Relaxed structures from a DFT study of an O vacancy holding one H in amorphous In-Si-Zn oxide (In:Si:Zn = 3:1:2)

They can include metastable forms and reference structures, such as a clean host or a free molecule. Learned potentials proposed many of the starting structures, and made any amorphous part.

A periodic cell (HIn30O84Si10Zn20, charge +1), relaxed in r2SCAN:
145
Lattice="12.2445 0 0 0 12.2445 0 0 0 12.2445" pbc="T T T"
Zn 6.143 1.279 0.029
Zn 4.895 10.972 0.077
Zn 0.953 5.145 0.294
O 11.557 0.945 0.373
O 3.599 7.209 0.542
O 6.379 6.793 0.645
In 8.318 3.483 0.743
O 8.939 5.428 0.675
Zn 9.621 0.199 0.771
Si 2.114 7.831 0.833
O 0.857 11.145 0.83
In 6.883 8.841 0.86
O 4.043 4.278 0.988
O 0.184 3.508 1.097
In 2.627 0.26 1.234
O 4.735 0.696 1.295
O 6.572 2.567 1.332
O 1.127 6.691 1.483
O 10.541 7.676 1.517
O 5.435 10.104 1.765
In 4.874 6.056 1.872
O 2.185 9.014 1.946
In 8.801 6.706 2.271
In 4.595 2.735 2.388
O 10.421 11.817 2.411
O 2.568 1.863 2.726
O 7.984 8.717 2.679
Zn 0.945 2.824 2.793
Zn 7.605 1.667 2.925
O 8.692 3.326 2.904
Zn 0.814 10.163 2.869
In 11.857 7.278 3.031
O 3.37 11.496 3.081
In 5.582 11.793 3.136
In 9.327 10.204 3.22
O 7.809 11.976 3.189
O 5.423 4.562 3.3
In 3.827 9.351 3.267
O 11.403 1.924 3.387
O 4.768 7.435 3.515
O 0.624 12.021 3.493
Si 11.328 0.32 3.586
O 5.753 1.588 3.704
O 11.374 9.326 3.704
O 0.285 4.342 3.758
O 10.212 5.995 3.819
O 7.526 6.338 3.926
In 10.463 3.78 3.99
Zn 7.206 4.394 4.022
O 2.813 4.99 4.03
Zn 6.442 8.179 4.394
O 2.166 9.598 4.547
In 2.306 0.438 4.613
Si 1.364 5.187 4.631
O 0.858 6.774 4.593
O 5.478 10.026 4.566
Zn 4.423 5.733 4.686
O 10.662 12.015 4.955
O 8.929 10.086 5.341
Zn 8.585 12.098 5.274
Zn 6.183 2.075 5.511
In 8.92 6.748 5.464
O 7.677 3.343 5.55
O 4.005 0.294 5.84
O 6.765 0.283 5.931
In 11.014 9.92 5.862
O 1.754 2.03 5.971
O 10.581 3.568 6.021
O 4.786 3.226 6.141
Si 1.921 9.85 6.1
O 1.128 4.895 6.242
O 7.169 7.888 6.224
O 10.49 7.82 6.33
In 5.176 10.968 6.412
O 1.543 11.402 6.415
O 4.856 5.892 6.538
In 0.259 6.976 6.641
O 0.595 9.054 6.575
In 0.097 2.939 6.913
O 3.307 9.462 6.952
Zn 7.989 9.485 6.987
O 9.18 0.584 7.062
In 3.502 1.82 7.18
Si 4.86 4.429 7.234
In 8.785 3.672 7.254
O 8.587 5.816 7.315
Zn 6.654 6.554 7.717
O 11.099 10.928 7.798
O 11.784 1.113 7.905
O 6.703 10.694 7.854
Si 10.436 0.189 7.985
In 7.171 0.516 7.977
Zn 2.096 5.184 8.079
O 1.824 7.029 8.133
O 3.585 3.984 8.205
O 6.199 4.501 8.159
O 11.6 6.27 8.374
In 0.942 11.785 8.444
O 5.207 1.419 8.524
In 9.809 7.243 8.464
O 9.004 9.116 8.612
Si 3.358 9.493 8.636
O 10.155 3.391 8.75
O 7.795 2.247 8.831
O 0.842 3.769 8.778
O 2.47 0.998 8.924
O 4.327 10.785 8.884
O 1.841 9.885 9.143
O 3.875 8.173 9.327
O 9.852 0.123 9.522
O 6.742 7.191 9.649
In 6.045 3.109 9.702
In 11.328 4.728 9.782
In 0.793 7.645 9.797
Zn 6.125 10.613 9.835
Zn 4.096 0.286 9.931
Zn 10.334 10.35 9.93
In 2.155 2.749 10.038
Zn 7.788 8.844 10.123
In 9.415 2.106 10.219
O 9.57 6.097 10.246
O 11.211 8.612 10.16
H 7.759 10.51 10.347
O 0.316 11.561 10.539
O 5.846 0.026 10.93
O 4.283 2.84 10.932
O 4.948 5.347 10.909
In 4.876 7.425 10.914
O 7.536 3.873 11.013
O 11.302 2.977 11.07
O 2.362 4.579 11.213
In 7.665 5.977 11.195
O 12.196 6.1 11.158
Zn 1.86 10.323 11.193
O 5.663 9.327 11.396
Si 3.926 4.321 11.61
O 1.605 8.444 11.645
O 3.215 11.585 11.614
In 10.494 7.385 11.733
O 1.518 1.844 11.806
O 8.455 8.158 11.82
O 10.481 10.944 11.988
Si 11.943 11.659 12.04
O 8.721 1.575 12.138
Si 0.027 2.36 12.207

A periodic cell (HIn30O84Si10Zn20, charge +1), relaxed in HSE06:
145
Lattice="12.2445 0 0 0 12.2445 0 0 0 12.2445" pbc="T T T"
Zn 6.205 1.243 0.06
Zn 4.917 10.96 0.078
O 11.575 0.982 0.338
Zn 0.984 5.179 0.273
O 8.987 5.373 0.638
O 3.662 7.237 0.579
Zn 9.655 0.197 0.744
In 8.338 3.458 0.734
Si 2.16 7.85 0.838
O 0.887 11.191 0.804
O 6.584 6.725 0.929
In 6.872 8.813 0.889
O 4.044 4.277 1.019
O 0.227 3.526 1.053
In 2.67 0.19 1.295
O 4.77 0.671 1.317
O 6.586 2.574 1.344
O 1.14 6.733 1.465
O 10.489 7.617 1.502
O 5.45 10.102 1.775
In 4.899 6.05 1.908
O 2.218 9.048 1.934
In 8.704 6.676 2.211
In 4.608 2.72 2.38
O 10.421 11.81 2.405
O 2.575 1.843 2.699
Zn 0.942 2.815 2.747
O 8.008 8.74 2.68
Zn 7.598 1.679 2.941
O 8.702 3.321 2.902
Zn 0.827 10.119 2.94
In 11.79 7.249 3.01
O 3.397 11.492 3.12
In 5.606 11.786 3.14
In 9.341 10.202 3.23
O 7.816 11.988 3.219
O 5.397 4.543 3.334
In 3.843 9.348 3.28
O 11.414 1.905 3.373
O 4.756 7.437 3.543
O 0.638 12.005 3.492
Si 11.339 0.303 3.573
O 5.74 1.581 3.709
O 0.278 4.325 3.74
O 11.361 9.302 3.695
O 10.168 5.965 3.793
O 7.518 6.341 3.933
In 10.47 3.77 3.969
Zn 7.202 4.399 4.019
O 2.776 5.024 4.046
Zn 6.443 8.168 4.405
O 2.171 9.591 4.549
In 2.301 0.444 4.623
Si 1.322 5.198 4.623
O 0.779 6.767 4.58
O 5.486 10.031 4.567
Zn 4.392 5.734 4.704
O 10.676 11.991 4.938
O 8.932 10.089 5.347
Zn 8.575 12.091 5.267
In 8.917 6.741 5.437
Zn 6.165 2.094 5.51
O 7.666 3.344 5.555
O 3.987 0.277 5.855
O 6.752 0.3 5.941
In 10.999 9.922 5.867
O 1.762 2.023 5.984
O 10.594 3.521 5.989
Si 1.91 9.862 6.097
O 4.767 3.214 6.201
O 1.082 4.908 6.23
O 7.177 7.876 6.233
O 10.468 7.818 6.314
In 5.194 10.98 6.391
O 1.528 11.408 6.41
O 0.581 9.063 6.546
O 4.825 5.877 6.56
In 0.224 6.996 6.637
In 0.101 2.929 6.908
O 3.301 9.495 6.94
Zn 7.994 9.473 7.001
O 9.182 0.558 7.056
In 3.509 1.792 7.188
In 8.821 3.65 7.213
Si 4.82 4.43 7.274
O 8.577 5.785 7.275
Zn 6.642 6.535 7.712
O 6.696 10.7 7.84
O 11.095 10.924 7.808
O 11.785 1.104 7.882
Si 10.438 0.183 7.983
In 7.176 0.509 7.965
Zn 2.038 5.206 8.043
O 1.765 7.051 8.142
O 3.53 4.006 8.227
O 6.139 4.518 8.213
O 11.56 6.268 8.357
In 9.762 7.198 8.434
In 0.961 11.825 8.441
O 5.218 1.41 8.542
O 9.013 9.074 8.618
Si 3.349 9.519 8.617
O 10.146 3.38 8.732
O 7.801 2.235 8.803
O 0.808 3.783 8.772
O 2.487 1.034 8.922
O 4.332 10.783 8.905
O 1.849 9.926 9.129
O 3.867 8.175 9.255
O 9.86 0.143 9.517
In 6.076 3.076 9.693
O 6.725 7.169 9.667
In 11.29 4.731 9.768
In 0.767 7.633 9.822
Zn 6.124 10.608 9.838
Zn 10.397 10.352 9.927
Zn 4.092 0.285 9.951
In 2.226 2.851 9.979
Zn 7.799 8.81 10.13
In 9.391 2.108 10.209
O 9.536 6.097 10.229
O 11.229 8.611 10.222
H 7.749 10.485 10.337
O 0.328 11.57 10.514
In 4.828 7.459 10.845
O 5.853 0.01 10.947
O 4.32 2.922 10.916
O 7.535 3.849 11.009
O 11.161 3.05 11.124
O 5.043 5.431 11.071
O 12.179 6.09 11.138
O 2.436 4.674 11.198
In 7.643 5.953 11.219
Zn 1.863 10.337 11.188
O 5.66 9.277 11.424
O 1.448 1.932 11.63
Si 3.973 4.371 11.644
O 1.695 8.433 11.621
O 3.228 11.589 11.644
In 10.463 7.35 11.727
O 8.423 8.119 11.83
O 10.526 10.97 11.973
Si 11.976 11.702 12.018
O 8.686 1.544 12.128
Si 0.001 2.413 12.141

A periodic cell (HIn30O84Si10Zn20, charge +1), relaxed in r2SCAN:
145
Lattice="12.2445 0 0 0 12.2445 0 0 0 12.2445" pbc="T T T"
Zn 6.342 1.281 0.059
Zn 5.036 11.053 0.071
O 11.444 0.957 0.289
Zn 1.018 5.137 0.251
O 8.968 5.402 0.545
O 3.742 7.324 0.532
In 8.354 3.454 0.72
Si 2.203 7.869 0.793
O 0.93 11.256 0.81
In 7.296 9.136 0.932
O 0.178 3.515 1.02
O 3.972 4.433 1.076
In 2.719 0.226 1.221
O 4.855 0.64 1.206
O 6.486 2.757 1.319
O 6.74 7.062 1.256
Zn 9.11 0.329 1.411
O 1.198 6.723 1.424
O 10.41 7.654 1.452
O 5.509 10.101 1.721
O 2.287 9.073 1.873
In 9.927 9.759 1.915
In 5.014 6.171 1.955
In 8.608 6.519 2.284
In 4.536 2.852 2.38
O 10.534 11.809 2.399
O 2.579 1.887 2.617
Zn 0.92 2.807 2.71
O 8.739 3.435 2.841
In 11.842 7.186 2.945
Zn 0.945 10.158 2.881
O 7.843 0.125 3.017
Zn 7.432 2.024 3.079
O 3.445 11.552 3.057
In 5.664 11.857 3.064
In 3.912 9.404 3.22
O 11.437 1.911 3.37
O 5.35 4.599 3.37
O 11.494 9.268 3.419
O 0.698 12.02 3.499
Si 11.393 0.3 3.586
O 4.732 7.474 3.636
O 5.596 1.647 3.707
O 0.287 4.354 3.679
O 10.197 5.991 3.72
O 8.352 8.509 3.689
In 10.482 3.798 3.934
O 7.455 6.16 4.034
O 2.785 4.947 4.116
Zn 7.016 4.366 4.311
H 8.587 9.293 4.322
Zn 6.421 8.208 4.477
O 2.227 9.664 4.487
O 5.506 10.101 4.541
In 2.35 0.473 4.598
Si 1.317 5.169 4.638
O 0.821 6.759 4.571
Zn 4.345 5.788 4.742
O 10.75 12.032 4.975
Zn 8.625 12.053 5.04
In 8.882 6.914 5.353
O 8.886 10.171 5.486
Zn 5.973 1.922 5.567
O 7.588 3.111 5.577
In 10.95 9.983 5.72
O 6.771 0.173 5.844
O 4.048 0.365 5.838
O 1.703 2.026 5.978
O 10.548 3.538 5.952
Si 1.908 9.874 6.034
O 4.714 3.222 6.209
O 1.018 4.881 6.236
O 10.448 7.891 6.333
O 7.096 7.957 6.324
O 0.534 9.107 6.396
In 5.165 10.973 6.409
O 1.617 11.425 6.426
O 4.831 5.874 6.596
In 0.211 7.035 6.604
In 0.01 2.9 6.935
O 3.237 9.367 6.902
O 9.201 0.527 7
Zn 7.999 9.538 7.057
In 3.419 1.81 7.21
In 8.788 3.671 7.189
O 8.561 5.819 7.194
Si 4.809 4.417 7.305
Zn 6.623 6.532 7.638
O 11.098 10.878 7.812
In 7.242 0.511 7.855
O 11.754 1.068 7.932
Si 10.405 0.126 7.982
Zn 1.997 5.205 8.002
O 6.696 10.728 7.956
O 1.799 7.073 8.101
O 6.143 4.461 8.23
O 3.508 4.021 8.267
O 11.571 6.263 8.319
In 9.775 7.269 8.404
In 0.93 11.812 8.446
O 5.181 1.384 8.51
Si 3.265 9.511 8.566
O 10.176 3.26 8.652
O 4.212 10.849 8.691
O 7.807 2.205 8.778
O 0.806 3.78 8.782
O 8.91 9.158 8.751
O 2.445 1.052 8.969
O 1.773 9.913 9.114
O 3.855 8.285 9.368
O 9.784 0.052 9.52
O 6.629 7.078 9.581
In 6.071 2.974 9.684
In 11.255 4.671 9.693
Zn 5.934 10.647 9.723
In 0.768 7.575 9.806
Zn 4.074 0.294 9.92
Zn 10.532 10.306 9.921
In 2.258 2.914 10.016
O 9.514 5.967 10.075
O 11.168 8.484 10.125
Zn 7.656 8.699 10.073
In 9.352 2.036 10.234
O 0.156 11.471 10.559
O 5.931 0.02 10.873
In 4.909 7.547 10.897
O 4.35 2.999 10.973
O 7.614 3.731 10.95
O 11.038 3.047 11.144
In 7.636 5.858 11.067
O 12.161 6.011 11.126
O 2.52 4.79 11.17
O 6.029 9.379 11.226
Zn 1.808 10.355 11.188
O 5.219 5.501 11.269
O 1.377 1.937 11.596
O 8.419 7.942 11.648
O 1.662 8.435 11.596
O 3.285 11.532 11.559
Si 4.038 4.463 11.698
In 10.403 7.175 11.655
Si 12.154 2.374 12.124
Si 11.88 11.665 12.123
O 8.548 1.434 12.221
O 10.608 10.655 12.209

A periodic cell (HIn30O84Si10Zn20, charge +1), relaxed in HSE06:
145
Lattice="12.2445 0 0 0 12.2445 0 0 0 12.2445" pbc="T T T"
Zn 6.374 1.266 0.081
Zn 5.068 11.044 0.075
Zn 1.031 5.157 0.24
O 11.444 0.989 0.271
O 8.876 5.379 0.537
O 3.752 7.331 0.531
In 8.347 3.428 0.716
Si 2.219 7.884 0.795
O 0.963 11.313 0.787
O 0.19 3.527 1
In 7.321 9.127 0.965
O 4.001 4.441 1.068
O 4.903 0.594 1.219
In 2.77 0.194 1.256
O 6.483 2.766 1.344
O 6.736 7.106 1.345
O 1.202 6.749 1.418
O 10.383 7.607 1.422
Zn 9.114 0.356 1.456
O 5.544 10.103 1.745
In 9.98 9.76 1.836
O 2.323 9.092 1.867
In 5.013 6.19 1.963
In 8.598 6.497 2.277
In 4.549 2.869 2.384
O 10.562 11.814 2.389
O 2.608 1.891 2.571
Zn 0.931 2.796 2.683
O 8.852 3.31 2.771
In 11.814 7.17 2.917
Zn 0.96 10.118 2.913
O 7.847 0.133 3.053
Zn 7.438 2.048 3.115
O 3.47 11.557 3.089
In 5.688 11.864 3.071
In 3.93 9.421 3.235
O 11.501 9.238 3.314
O 11.499 1.88 3.406
O 5.297 4.626 3.385
O 0.729 11.987 3.509
Si 11.426 0.271 3.587
O 4.727 7.496 3.643
O 5.594 1.655 3.71
O 0.281 4.343 3.665
O 10.188 5.969 3.698
O 8.326 8.474 3.729
In 10.499 3.772 3.914
O 7.477 6.119 4.031
O 2.744 4.989 4.127
H 8.591 9.264 4.303
Zn 6.897 4.401 4.409
Zn 6.418 8.224 4.491
O 2.242 9.649 4.503
In 2.351 0.45 4.623
Si 1.273 5.182 4.635
O 0.752 6.756 4.575
O 5.503 10.12 4.569
Zn 4.28 5.852 4.746
Zn 8.627 12.032 5.028
O 10.773 11.987 4.964
In 8.877 6.905 5.334
O 8.887 10.168 5.517
Zn 5.962 1.909 5.575
O 7.585 3.105 5.556
In 10.92 10.001 5.804
O 6.776 0.177 5.869
O 4.046 0.361 5.851
O 10.562 3.497 5.928
O 1.718 2.01 5.984
Si 1.9 9.867 6.043
O 4.714 3.221 6.225
O 0.982 4.886 6.228
O 7.094 7.928 6.329
O 10.428 7.882 6.327
O 0.509 9.116 6.373
In 5.181 10.997 6.428
O 1.622 11.415 6.438
O 4.81 5.87 6.59
In 0.181 7.049 6.609
In 0.026 2.893 6.915
O 3.208 9.341 6.916
O 9.233 0.523 6.997
Zn 7.984 9.508 7.069
In 3.429 1.807 7.212
In 8.818 3.645 7.151
O 8.557 5.783 7.163
Si 4.78 4.424 7.307
Zn 6.61 6.515 7.637
In 7.287 0.493 7.856
O 11.776 1.071 7.921
O 11.102 10.894 7.863
Si 10.419 0.15 8.005
Zn 1.958 5.221 7.982
O 6.713 10.735 7.968
O 1.748 7.088 8.121
O 3.47 4.034 8.247
O 6.096 4.478 8.246
O 11.538 6.259 8.308
In 9.735 7.219 8.376
O 5.189 1.38 8.497
In 0.959 11.846 8.455
O 10.164 3.259 8.648
Si 3.259 9.518 8.568
O 7.802 2.215 8.73
O 8.908 9.095 8.743
O 4.225 10.845 8.662
O 0.786 3.786 8.765
O 2.466 1.078 8.967
O 1.786 9.957 9.123
O 3.841 8.302 9.386
O 9.783 0.103 9.527
In 6.067 2.957 9.649
O 6.625 7.061 9.581
In 11.244 4.665 9.677
Zn 5.927 10.656 9.727
In 0.752 7.565 9.838
Zn 4.083 0.302 9.925
Zn 10.609 10.317 9.944
In 2.269 2.963 9.986
O 9.499 5.95 10.066
Zn 7.671 8.668 10.09
In 9.31 2.066 10.23
O 11.177 8.479 10.164
O 0.169 11.501 10.546
O 5.935 0.029 10.863
O 4.36 3.035 10.944
O 7.601 3.684 10.931
In 4.918 7.56 10.891
In 7.623 5.816 11.037
O 12.146 5.998 11.113
O 10.947 3.097 11.18
O 2.547 4.82 11.167
O 6.042 9.377 11.222
Zn 1.819 10.372 11.199
O 5.245 5.529 11.294
O 1.298 2.004 11.482
In 10.374 7.156 11.634
O 1.676 8.444 11.599
O 3.308 11.536 11.578
Si 4.06 4.484 11.694
O 8.389 7.894 11.665
Si 12.116 2.418 12.091
Si 11.909 11.712 12.113
O 8.523 1.414 12.231
O 10.661 10.674 12.189
